At the PBE0 level, V2Bi2O7Cl in P1, No. 1 (pair arrangement: intermediate) shows a computed gap between filled and empty levels of 3.763 eV, a net spin moment of the cell of 2 μB and a largest spin moment on one atom of 0.719 μB. According to TPSS, Hf3Ti2N5 in R-3m has a density of states within about 0.4 eV of the Fermi level of 0.371 states/eV per atom. At the DFT-PBEsol level, the (11-20) In5P3As2 surface in R3m, No. 160 (slab thickness = 4.2 Å) shows an electron affinity of 3.6 eV. At the DFT-PBEsol level, a neutral H interstitial in 2H delafossite copper indium oxide (32-atom cell, μ_i = μ_i(pure element)) shows a formation energy of 0.5 eV. At the PET-MAD-S 1.6 (machine-learned potential) level, the (100) beta-Sn-type indium antimonide surface (slab thickness = 5.8 Å) shows a surface energy of 0.2 J/m². According to DFT-PBEsol, the neutral N vacancy (next to 1 Hf and 5 Ti) in Ti3Hf2N5 in I4/mmm, No. 139 (supercell of 50 atoms) has a density of states within about 0.4 eV of the Fermi level of 0.378 states/eV per atom. According to PBE+D3, a neutral Si-on-C antisite (site 2 of 3) in a sheet of PbSi3C3Sn (supercell of 32 atoms) (remark: doubtful) has a density of states within about 0.4 eV of the Fermi level of 0.177 states/eV per atom. According to DFT-PBE, MoZrHf2C4 in C2/m, No. 12 has a volume of 12 Å³ per atom.